First-principles data

When the (100) surface of Ni2GaAs in Pmn21 (6.9 Å film) is calculated with PBE, the surface energy per unit area is 1.2 J/m2.

We ran PBE on the (110) surface of WGeSi in Cmcm (12.1 Å film) and found that its nearest-neighbor distance averaged over all atoms is 2.560 Å, its geometric slab thickness excluding atomic radii is 11.82 Å and its min. internuclear distance is 2.434 Å.